Benchmark for CrTiF5 (C2/c)

Net moment
- calculated, DFT-r2SCAN: 0 μB/atom
- calculated, r2SCAN+rVV10: 0 μB/atom
- calculated, r2SCAN+U+rVV10: 0 μB/atom
- calculated, r2SCAN+U: 0 μB/atom
- lab: 0.254 μB (saturation moment per atom)